Calculated properties

monoclinic InAl3AsSb3 (Cm, monoclinic), at 1 GPa by PET-OMat-S (machine-learned potential) -> mean atomic volume 29.2 A^3/atom
WSi (P4/nmm), +2% uniaxial strain along [100] by r2SCAN meta-GGA -> mean atomic volume 14.1 A^3/atom
cubic NbNiSn (F-43m, cubic) by DFT (PBEsol) -> mean atomic volume 17.4 A^3/atom
CrFePt2Pd2Cu2 (C222) by HSE06 hybrid DFT (remark: not the ground state) -> mean atomic volume 14.0 A^3/atom